First-principles data

crystal, space group, case, method, remark, result
MgCd2Sc3Ta3, Fmm2, -, r²SCAN, "doubtful: the average over energy may be far from the value at the Fermi level itself, and can even change the other way", electronic DOS in a window of about ±0.4 eV centered on the Fermi energy 0.603 states/eV per atom
Ag5Al7, #10, "neutral point defect V_Ag (next to 6 Ag and 6 Al), 24-atom cell", LDA, -, electronic DOS in a window of about ±0.4 eV centered on the Fermi energy 0.355 states/eV per atom
Ir5Sn7, #107, "point defect Bi_Sn (site 1 of 3), 1 in 21", HSE12, -, electronic DOS in a window of about ±0.4 eV centered on the Fermi energy 0.206 states/eV per atom
Co3In2O8, #12, "neutral point defect V_Co (site 2 of 2), 26-atom cell", LDA, -, electronic DOS in a window of about ±0.4 eV centered on the Fermi energy 0.566 states/eV per atom; spin polarization around the Fermi energy -43.98 %; total spin moment ms of the cell 4.952 μB; largest on-site spin moment 0.952 μB
BaCuSi, #198, "point defect Y_Ba, 1 in 8", PBEsol, -, electronic DOS in a window of about ±0.4 eV centered on the Fermi energy 0.526 states/eV per atom
Sb8Te3, #12, -, rVV10, -, electronic DOS in a window of about ±0.4 eV centered on the Fermi energy 0.204 states/eV per atom
TaMo3Se7Te, #156, "neutral point defect V_Mo (site 1 of 3), 36-atom cell", r2SCAN+SOC, -, electronic DOS in a window of about ±0.4 eV centered on the Fermi energy 0.367 states/eV per atom
PtNi3GeSi3, #146, -, HSEsol, "doubtful: the average over energy may be far from the value at the Fermi level itself, and can even change the other way", electronic DOS in a window of about ±0.4 eV centered on the Fermi energy 0.264 states/eV per atom
delta-MoN, #186, "point defect Mn_Mo (site 1 of 2), 1 in 16", PBEsol, -, electronic DOS in a window of about ±0.4 eV centered on the Fermi energy 0.425 states/eV per atom
WAlN2, #156, -, HSE03, -, electronic DOS in a window of about ±0.4 eV centered on the Fermi energy 0.195 states/eV per atom
Pt2In3, P-3m1, "Ag substituting for Pt, 16.7% Ag", PBEsol, -, electronic DOS in a window of about ±0.4 eV centered on the Fermi energy 0.264 states/eV per atom
Sc4ZrN4, I4/m, "In substituting for Sc, 1 in 16", PBEsol, -, electronic DOS in a window of about ±0.4 eV centered on the Fermi energy 0.349 states/eV per atom
Ti3MoAl2, #164, "neutral point defect Ti_Mo, 54-atom cell", HSE06, -, electronic DOS in a window of about ±0.4 eV centered on the Fermi energy 0.395 states/eV per atom
CaMg11Pd, P-1, -, PBEsol, -, electronic DOS in a window of about ±0.4 eV centered on the Fermi energy 0.495 states/eV per atom
RuNiCu, #156, "neutral point defect Ni_Cu, 27-atom cell", HISS, -, electronic DOS in a window of about ±0.4 eV centered on the Fermi energy 0.678 states/eV per atom
RuPt9Pd2, #123, -, r2SCAN+D3(BJ)+SOC, -, electronic DOS in a window of about ±0.4 eV centered on the Fermi energy 1.297 states/eV per atom